| Crystal | Case | Theory | Remark | Dissociation energy D_0 [eV] |
|---|---|---|---|---|
| the gas-phase dissociation Pd(OH)(dmap)⁻ → Pd(dmap) + OH⁻ | dmap: 1-dimethylamino-2-propoxo | ωB97M-V//ωB97X-D3(BJ) | not checked against measurements | 2.70 |